DFT results

crystal, space group, case, method, remark, result
hcp Re, -, -, PBE, -, DOS within ~0.4 eV of EF 0.826 states/eV per atom
monoclinic HfW2MoN4, Pm, -, rVV10, -, DOS within ~0.4 eV of EF 0.402 states/eV per atom
Ta3Nb2N5, Amm2, -, PBEsol, -, DOS within ~0.4 eV of EF 0.111 states/eV per atom
hexagonal HfMoN2, P-6m2, "neutral Hf_Mo center, 36-atom cell", PW91, -, DOS within ~0.4 eV of EF 0.473 states/eV per atom
ε-W2C, -, "neutral V_C center (site 2 of 2), 27-atom cell", SCAN, -, DOS within ~0.4 eV of EF 0.481 states/eV per atom
tetragonal Ni2CdO4, I4_1/a, "Ga_Cd center, 1 in 4", PBEsol, -, DOS within ~0.4 eV of EF 0.441 states/eV per atom; spin polarization P close to the Fermi level 74.95 %; cell spin magnetic moment 8.965 μ_B; largest on-site spin moment 0.860 μ_B
monoclinic HfCoNiSi2, C2/m, -, r2SCAN+SOC, -, DOS within ~0.4 eV of EF 0.590 states/eV per atom
tetragonal Cu2TlTe2, I4/mmm, "Ag_Cu center, 1 in 10", PBEsol, -, DOS within ~0.4 eV of EF 0.351 states/eV per atom
orthorhombic Ni2AlAs, Pmn2_1, under -0.8% of biaxial strain in the (001) plane (on the ordered crystal's own axes), LDA, -, DOS within ~0.4 eV of EF 0.355 states/eV per atom
Nb2W2Se5Te3, P3m1, -, LDA, doubtful, DOS within ~0.4 eV of EF 0.429 states/eV per atom
rhombohedral ZrTi2Cr2N5, R3m, "C_N center (next to 3 Ti and 3 Zr), 20% C", LDA, -, DOS within ~0.4 eV of EF 0.546 states/eV per atom; spin polarization P close to the Fermi level 28.05 %; cell spin magnetic moment 4.152 μ_B; largest on-site spin moment 2.169 μ_B
trigonal PtSTe, P-3m1, "Sb_Te center, 1 in 8", r2SCAN+D3(BJ)-ATM, -, DOS within ~0.4 eV of EF 0.399 states/eV per atom